First-principles data

monoclinic MgP$_{4}$ (No. 14) was studied in GW (G0W0@r2SCAN), where its calculated least direct gap equals 1.51 eV, its quasiparticle weight at valence top equals 0.76 and its quasiparticle weight at conduction bottom equals 0.78.